Relaxed structures from a DFT study of Hg on C's site in C (Fd-3m)

They can include metastable forms, forms that only their symmetry keeps from distorting, and reference structures, such as a clean host or a free molecule. Many lattices were held, and may come from another functional. Learned potentials proposed many of the starting structures, and made any amorphous part.

A supercell with the defect (215 C and 1 Hg atoms, charge +1, net moment 1 μB), relaxed in HSE06:
216
Lattice="0 0 10.6793 0 -10.6793 0 10.6793 0 0" pbc="T T T"
C 4.007 -10.234 0.444
C 7.563 -10.236 0.447
C 2.226 -8.46 0.449
C 5.785 -8.457 0.444
C 4.011 -6.676 0.449
C 9.339 -4.894 0.449
C 0.444 -3.109 0.45
C 7.565 -3.113 0.445
C 5.787 -1.333 0.447
C 9.342 -1.335 0.445
C 0.443 -10.244 0.454
C 9.338 -8.461 0.454
C 0.441 -6.678 0.452
C 7.555 -6.676 0.454
C 2.228 -4.891 0.452
C 5.794 -4.893 0.454
C 4.012 -3.108 0.455
C 2.227 -1.325 0.455
C 3.119 -9.349 1.332
C 6.675 -9.346 1.335
C 10.231 -9.349 1.337
C 1.335 -7.569 1.335
C 4.899 -7.568 1.332
C 8.45 -7.568 1.338
C 3.119 -5.785 1.335
C 6.675 -5.785 1.335
C 10.23 -5.785 1.335
C 1.335 -4.001 1.335
C 4.899 -4.001 1.338
C 8.45 -4.001 1.332
C 3.118 -2.22 1.338
C 6.675 -2.223 1.335
C 10.23 -2.22 1.333
C 1.335 -0.445 1.335
C 4.896 -0.445 1.335
C 8.453 -0.445 1.335
C 2.227 -10.245 2.215
C 5.787 -10.236 2.223
C 9.342 -10.234 2.225
C 0.444 -8.461 2.22
C 4.012 -8.462 2.215
C 7.565 -8.457 2.225
C 2.228 -6.678 2.217
C 5.795 -6.676 2.215
C 9.339 -6.676 2.221
C 0.442 -4.892 2.218
C 4.011 -4.894 2.22
C 7.555 -4.893 2.215
C 2.226 -3.109 2.22
C 5.785 -3.113 2.225
C 9.337 -3.108 2.215
C 0.443 -1.325 2.215
C 4.007 -1.335 2.225
C 7.563 -1.333 2.223
C 1.336 -9.367 3.092
C 4.899 -9.349 3.111
C 8.454 -9.345 3.114
C 3.125 -7.576 3.093
C 6.678 -7.568 3.11
C 10.233 -7.567 3.11
C 1.335 -5.785 3.103
C 4.916 -5.786 3.093
C 8.433 -5.784 3.094
C 3.117 -4.003 3.109
C 6.672 -4.001 3.111
C 10.224 -3.994 3.094
C 1.334 -2.203 3.093
C 4.895 -2.225 3.114
C 8.45 -2.221 3.111
C 3.119 -0.448 3.11
C 6.675 -0.445 3.113
C 10.231 -0.442 3.11
C 0.444 -10.239 3.999
C 4.012 -10.245 3.998
C 7.565 -10.234 4.002
C 2.232 -8.503 3.956
C 5.795 -8.462 3.998
C 9.345 -8.455 4.005
C 0.447 -6.674 3.987
C 4.05 -6.683 3.958
C 7.561 -6.675 3.999
C 2.224 -4.896 3.986
C 5.789 -4.894 3.999
C 9.299 -4.888 3.959
C 0.437 -3.069 3.958
C 4.005 -3.115 4.005
C 7.555 -3.108 3.998
C 2.226 -1.331 3.999
C 5.785 -1.336 4.003
C 9.338 -1.325 3.998
C 1.355 -7.621 4.838
C 3.167 -5.805 4.839
C 10.182 -5.765 4.841
C 1.317 -3.951 4.84
C 3.125 -9.366 4.883
C 6.678 -9.349 4.891
C 10.233 -9.35 4.893
C 4.915 -7.576 4.884
C 8.451 -7.566 4.893
C 6.675 -5.785 4.891
C 4.899 -4.003 4.893
C 8.434 -3.995 4.884
C 3.117 -2.22 4.892
C 6.672 -2.221 4.891
C 10.224 -2.204 4.884
C 1.335 -0.445 4.891
C 4.899 -0.448 4.891
C 8.45 -0.442 4.891
C 2.45 -6.904 5.555
C 0.22 -4.668 5.559
C 2.228 -10.242 5.781
C 5.795 -10.244 5.783
C 9.339 -10.239 5.784
C 0.447 -8.472 5.786
C 4.05 -8.501 5.776
C 7.561 -8.46 5.784
C 5.791 -6.678 5.781
C 9.329 -6.673 5.787
C 4.021 -4.898 5.786
C 7.558 -4.892 5.781
C 2.222 -3.097 5.785
C 5.789 -3.11 5.784
C 9.299 -3.069 5.777
C 0.441 -1.328 5.781
C 4.011 -1.331 5.784
C 7.555 -1.326 5.783
C 1.335 -9.356 6.674
C 4.916 -9.366 6.673
C 8.433 -9.366 6.676
C 3.167 -7.62 6.654
C 6.675 -7.568 6.674
C 10.182 -7.618 6.695
Hg 1.344 -5.781 6.678
C 4.905 -5.785 6.674
C 8.444 -5.785 6.675
C 3.166 -3.951 6.692
C 6.674 -4.001 6.675
C 10.182 -3.951 6.656
C 1.335 -2.213 6.675
C 4.916 -2.203 6.675
C 8.433 -2.204 6.673
C 3.119 -0.445 6.674
C 6.675 -0.445 6.674
C 10.23 -0.445 6.675
C 0.442 -10.241 7.568
C 4.011 -10.239 7.565
C 7.555 -10.244 7.566
C 2.224 -8.473 7.563
C 5.789 -8.46 7.565
C 9.299 -8.5 7.571
C 4.021 -6.674 7.562
C 7.558 -6.678 7.568
C 5.791 -4.892 7.568
C 9.328 -4.896 7.563
C 0.446 -3.096 7.563
C 4.051 -3.068 7.573
C 7.56 -3.11 7.565
C 2.228 -1.328 7.568
C 5.794 -1.326 7.566
C 9.339 -1.33 7.565
C 0.221 -6.9 7.791
C 2.464 -4.65 7.809
C 10.224 -9.365 8.465
C 3.117 -9.35 8.456
C 6.672 -9.349 8.458
C 1.317 -7.619 8.508
C 4.899 -7.566 8.456
C 8.434 -7.575 8.465
C 3.167 -5.767 8.508
C 6.674 -5.785 8.458
C 10.182 -5.803 8.508
C 4.915 -3.994 8.465
C 8.45 -4.003 8.456
C 1.351 -3.949 8.51
C 3.125 -2.203 8.466
C 6.677 -2.22 8.458
C 10.232 -2.219 8.457
C 1.335 -0.445 8.458
C 4.899 -0.442 8.458
C 8.45 -0.447 8.458
C 2.226 -10.239 9.35
C 5.785 -10.234 9.346
C 4.005 -8.455 9.344
C 5.789 -6.676 9.349
C 7.56 -4.894 9.35
C 9.344 -3.115 9.345
C 7.565 -1.335 9.346
C 9.337 -10.244 9.351
C 0.437 -8.501 9.39
C 7.555 -8.461 9.351
C 2.223 -6.674 9.363
C 9.299 -6.682 9.39
C 0.446 -4.896 9.363
C 4.051 -4.887 9.392
C 2.232 -3.066 9.393
C 5.794 -3.108 9.351
C 0.444 -1.33 9.35
C 4.012 -1.325 9.351
C 4.895 -9.345 10.235
C 8.45 -9.348 10.238
C 3.117 -7.567 10.24
C 6.672 -7.568 10.239
C 1.335 -5.785 10.246
C 6.677 -4.001 10.239
C 10.232 -4.002 10.24
C 4.899 -2.221 10.238
C 8.454 -2.224 10.235
C 3.118 -0.442 10.239
C 6.675 -0.445 10.236
C 10.23 -0.447 10.239
C 1.334 -9.366 10.256
C 10.224 -7.575 10.255
C 4.916 -5.784 10.256
C 8.433 -5.786 10.256
C 3.125 -3.994 10.256
C 1.335 -2.202 10.258
